r2SCAN ΔSCF run on amorphous Ga-Zn oxide (Ga:Zn = 1:2), Ga atom (neighbours O at 1.85, 1.86 and 1.93 Å; H at 1.54 Å; nearest metal Zn at 3.15 Å; 1.54 Å from the defect) at an O vacancy holding one H (charge +1; as H on metal; the missing O was bonded to 2 Ga and 2 Zn; nearest metals Ga at 1.7 Å, Zn at 2.5 Å, Zn at 2.7 Å, Zn at 3.4 Å and Ga at 3.6 Å) (remark: not checked against measurements; a learned potential made the glass; includes a lasting rearrangement of the glass; without the cell's charged background, about 0.2 eV higher per unit of positive charge) finished: core-level Ga 2p binding-energy shift (relative to its element's mean in the defect-free film) = 0.16 eV
r2SCAN ΔSCF run on a-Ga-Zn-O (cation ratio Ga:Zn = 1:1), Ga atom (with a share of the trapped electrons; neighbours O at 1.89, 2.01 and 2.05 Å; nearest metal Zn at 2.41 Å; 2.92 Å from the defect) at interstitial H (charge -1; as a hydroxyl; nearest metals Ga at 2.4 Å, Zn at 2.4 Å, Ga at 2.7 Å, Ga at 2.8 Å and Ga at 2.8 Å) (remark: not checked against measurements; a learned potential made the glass; metals trap two of the electrons, and in HSE06 such forms are almost never as stable as charge +1; includes a lasting rearrangement of the glass; without the cell's charged background, about 0.2 eV higher per unit of positive charge) finished: core-level Ga 2p binding-energy shift (relative to its element's mean in the defect-free film) = -0.71 eV